Computed values

According to rev-vdW-DF2//r²SCAN+rVV10, butane adsorbed on hydroxylated α-Al2O3(0001), with 15.3 bridging OH per nm² (undissociated, 0.73 molecules/nm²) (remark: not checked against measurements) has an adsorption energy (negative if bound) of -0.36 eV.

At the r²SCAN+rVV10 level, EtOH adsorbed on hydroxylated β-Ga2O3(010), with 5.8 terminal OH and 5.8 bridging OH per nm² (undissociated, 0.73 molecules/nm²) (remark: not checked against measurements) shows an adsorption energy (negative if bound) of -1.12 eV.

At the RPBE-D3//r²SCAN+rVV10 level, Zr(NEtMe)4 adsorbed on α-cristobalite SiO2(101) with 4.9 Si-CH3 per nm² (coverage 0.61 per nm², intact) (remark: not checked against measurements) shows an adsorption energy (negative if bound) of -0.67 eV.

According to r²SCAN+rVV10//rev-vdW-DF2, Ru(cymene)(chd) adsorbed on Ru(0001) precovered with 5.7 NH per nm² (1.59 nm² cell, chd: 1,3-cyclohexadiene, cymene: p-cymene) (remark: the same calculation in rev-vdW-DF2 missed its lab check on clean surfaces) has an adsorption energy E_ads (negative = bound) of -1.38 eV.

According to r²SCAN+rVV10//rev-vdW-DF2, NH3 adsorbed on Cu(111) (remark: the same calculation in rev-vdW-DF2 missed its lab check) has an adsorption energy E_ads (negative = bound) of -0.82 eV.

At the r²SCAN+rVV10 level, CH2F2 adsorbed on hydroxylated m-ZrO2(-111), 4.5 bridging OH nm⁻² (undissociated, 0.75 molecules/nm²) (remark: not checked against measurements) shows an adsorption energy (negative if bound) of -0.67 eV.

According to ωB97M-V//r²SCAN+rVV10, amorphous HfO2 bearing 6.7 OH per nm², with adsorbed CH2 (undissociated, 0.84 molecules/nm²) (remark: not checked against measurements; one small patch, and a learned potential made the glass; at best metastable, as a reacted form is lower in r2SCAN+rVV10; a bond of the surface opens) has an adsorption energy (negative if bound) of -2.61 eV.

At the RPBE//rev-vdW-DF2 level, CH2CHCCH adsorbed on the (110) facet of Al3Ta with Al as the terminating layer (remark: the same calculation in rev-vdW-DF2 missed its lab check) shows an adsorption energy E_ads (negative = bound) of -1.17 eV and a formation energy relative to CH4(g) and H2(g) of 5.95 eV.

At the vdW-DF2 level, Si2Cl6 adsorbed on TiN(111) with a full monolayer of NH at the next N lattice sites (undissociated, 1.08 molecules/nm²) (remark: not checked against measurements; an idealized termination) shows an adsorption energy (negative if bound) of -0.51 eV.

At the r²SCAN+rVV10//rev-vdW-DF2 level, CH2CNH adsorbed on Rh(111) (remark: the same calculation in rev-vdW-DF2 missed its lab check; the slab's lower magnetic state isn't used) shows an adsorption energy E_ads (negative = bound) of -2.70 eV and an energy of formation from CH4(g), NH3(g) and H2(g) of 2.07 eV.

According to CCSD(T)-corrected RPA+rSE//r²SCAN+rVV10, acetic acid adsorbed on Si(100)-(2×1), with one OH and one H on each dimer, and every OH on the same side of the row (undissociated, 0.85 molecules/nm²) (remark: not checked against measurements; at best metastable, as a reacted form is lower in r2SCAN+rVV10) has an adsorption energy (negative if bound) of -0.73 eV.

According to RPBE-D3//r²SCAN+rVV10, hydroxylated wurtzite ZnO(0001) (5.6 bridging OH per nm²) with adsorbed O2 (undissociated, 0.92 molecules/nm²) (remark: not checked against measurements; the slab has an unscreened polarization field) has an adsorption energy (negative if bound) of -0.16 eV.

At the r²SCAN+rVV10 level, N2O adsorbed on bare Mo(110) (coverage 0.89 per nm², intact) (remark: this method missed its lab check; a lower site may have been missed; at best metastable, as a reacted form is lower in r2SCAN+rVV10) shows an adsorption energy (negative if bound) of -2.88 eV.

At the RPBE-D3//r²SCAN+rVV10 level, EtCOOH adsorbed on β-Si3N4(0001) with 6.0 F and 6.0 NH per nm² (undissociated, 0.67 molecules/nm²) (remark: not checked against measurements) shows an adsorption energy (negative if bound) of -0.64 eV.

At the r²SCAN+rVV10 level, NH3 adsorbed on a bare Si0.5Ge0.5(100) slab, p(2×2), dimers buckled (undissociated, 0.82 molecules/nm²) (remark: this method missed its lab check; one random arrangement of the alloy) shows an adsorption energy (negative if bound) of -1.58 eV.

At the r²SCAN+rVV10//rev-vdW-DF2 level, F adatom on Si-terminated PtSi(011) (b < a < c setting) (remark: the same calculation in rev-vdW-DF2 missed its lab check) shows an adsorption energy E_ads (negative = bound) of -5.71 eV and a formation energy relative to HF(g) and H2(g) of -2.03 eV.

According to rev-vdW-DF2//r²SCAN+rVV10, GaCl3 adsorbed on the clean anatase TiO2(101) surface (undissociated, 0.86 molecules/nm²) (remark: not checked against measurements; counts from the monomer, though the vapour can be largely dimers) has an adsorption energy (negative if bound) of -1.84 eV.

According to rev-vdW-DF2, Mo(C6H6)2 adsorbed on the Si-terminated (10-11) surface of hexagonal MoSi2 (remark: this method missed its lab check) has an adsorption energy E_ads (negative = bound) of -1.23 eV and an energy of formation from Mo(s), CH4(g) and H2(g) of 12.99 eV.

At the rev-vdW-DF2//r²SCAN+rVV10 level, AlCl3 on a Ge(100)-(2×1) slab whose dimers each hold one SH and one H, with all SH on the same side of the row (undissociated, 0.78 molecules/nm²) (remark: not checked against measurements; counts from the monomer, though the vapour can be largely dimers) shows an adsorption energy (negative if bound) of -1.25 eV.

At the RPBE//rev-vdW-DF2 level, H2 adsorbed on the (111) facet of NiSi2 with Si as the terminating layer (remark: the same calculation in rev-vdW-DF2 missed its lab check) shows an adsorption energy E_ads (negative = bound) of 0.02 eV.

According to r²SCAN+rVV10, acetic acid adsorbed on Co(0001), with a full layer of H in fcc hollows (coverage 1.19 per nm², intact) (remark: not checked against measurements) has an adsorption energy (negative if bound) of -0.36 eV.

According to rev-vdW-DF2, TiI3 adsorbed at the Al-terminated γ-TiAl(110) surface (remark: this method missed its lab check) has an adsorption energy E_ads (negative = bound) of -3.09 eV and an energy of formation from Ti(s), HI(g) and H2(g) of -5.49 eV.

According to r²SCAN+rVV10, benzotriazole adsorbed on bare NiAl(110) (undissociated, 1.08 molecules/nm²) (remark: this method missed its lab check) has an adsorption energy (negative if bound) of -1.17 eV.